Simulation summary

[r2SCAN] indium monoxide (InO) in Immm: density = 5.934 g/cm³, mean distance to the nearest neighbour = 2.198 Å, lattice constant a = 3.921 Å, lattice constant b = 3.925 Å, lattice constant c = 9.514 Å, mean distance from the In site to its 4 nearest neighbours = 2.199 Å
[r2SCAN] V2GaInO8 in C2/m: density = 4.601 g/cm³, mean distance to the nearest neighbour = 1.761 Å, lattice constant a = 8.346 Å, lattice constant b = 5.646 Å, lattice constant c = 6.347 Å, β of the conventional cell = 90.03 °
[PBEsol] Ga2La6NO in Fm-3m: density = 6.798 g/cm³, mean distance to the nearest neighbour = 2.679 Å, lattice constant a = 9.933 Å, mean distance from the Ga site to its 12 nearest neighbours = 3.512 Å
[r2SCAN] ZnCd3Sb4P4 in P1: density = 5.441 g/cm³, mean distance to the nearest neighbour = 2.454 Å, lattice constant a = 6.124 Å, lattice constant b = 6.311 Å, lattice constant c = 9.039 Å, mean distance from Cd to its 4 nearest neighbours = 2.789 Å
[PBEsol] half-Heusler titanium cobalt antimonide, +1.6% biaxial strain in the (001) plane: density = 7.544 g/cm³, mean distance to the nearest neighbour = 2.538 Å, shortest distance from Ti to its first shell of neighbours = 2.538 Å, longest distance from Ti to its first shell of neighbours = 2.538 Å, strain normal to the (001) plane = -0.979 %
[r2SCAN] ScYPtGa in Amm2: density = 7.860 g/cm³, mean distance to the nearest neighbour = 2.803 Å, lattice constant a = 4.327 Å, lattice constant b = 3.617 Å, lattice constant c = 10.76 Å, mean distance from the Sc site to its 7 nearest neighbours = 2.914 Å
[r2SCAN] Cd4PdSr in F-43m: density = 7.975 g/cm³, mean distance to the nearest neighbour = 3.015 Å, lattice constant a = 8.124 Å, mean distance from the Cd site to its 6 nearest neighbours = 2.872 Å
[r2SCAN] magnesium telluride (MgTe) in F-43m, +1.2% uniaxial strain along [110]: density = 3.727 g/cm³, mean distance to the nearest neighbour = 2.798 Å, shortest distance from Te to its first shell of neighbours = 2.798 Å, longest distance from Te to its first shell of neighbours = 2.804 Å, mean transverse strain = -0.402 % [experiment: unstrained MgTe (wurtzite, P63mc): density = 3.85 g/cm³]